DFT results

ωB97X-D3(BJ) run on gaseous Nb(tBu)F4⁺, doublet, cation of: (tert-butyl)tetrafluoroniobium (remark: the ion is at best metastable) finished: ∠(F–Nb–F)_max = 119 degrees